Simulation summary

NaGeSi2As3 in C2/m / r2SCAN+rVV10 / mean surface energy of the equilibrium morphology 0.37 J m-2 / area fraction of the dominant facet family in the Wulff shape 31 % / flatness of the Wulff polyhedron 1.19 / Wulff shape elongation 2.82 / sphericity Ψ of the equilibrium particle shape 0.78 / nanoparticle formation energy (size 5 nm) -0.139 eV/atom